First-principles data

When TaMo2 (Fmmm) is calculated with EAM (force field), the cell volume per atom is 16.3 Å^3/atom.
We ran PBE+D3(BJ) on a two-dimensional (2D) nanosheet of In2GaSe4 (P3m1) (layer count 2) and found that its computed band gap is 0.00 eV.
We ran DFT (PBEsol) on the (010) face of ordered Ta0.5Nb0.5P (Pc) (4.7 Å thin film) and found that its avg. NN distance rNN is 2.483 Å, its film thickness (nucleus to nucleus) is 3.799 Å and its shortest interatomic distance is 2.443 Å.
When the (010) surface of MgZn3O4 (Amm2) (11.9 Å film) is calculated with DFT (PBE), the γ_surf is 2.55 J/m^2.
We ran MACE-MPA-0+D3(BJ) (machine-learned potential) on Hg4Cd4Se4TeS3 (Imm2) and found that its highest Γ-point phonon frequency of the simulation cell is 251.3 cm-1 and its mixing enthalpy with respect to Pmm2 HgCdSeTe and Pmm2 HgCdSeS is 11.29 meV per atom.
When the (110) surface of tetragonal LaVO4 (I41/amd) (7.9 Å film) is calculated with HSE06 hybrid DFT, the ionisation energy is 8.11 eV.
We ran DFT (PBEsol) on the (100) face of SnO2 (I4/m) (5.3 Å thin film) and found that its avg. NN distance rNN is 2.027 Å, its film thickness (nucleus to nucleus) is 4.797 Å and its shortest interatomic distance is 2.001 Å.
We ran DFT (PBEsol) on the (100) surface of AlGaN2 (Pca21) (13.7 Å film) and found that its ionisation energy is 5.79 eV.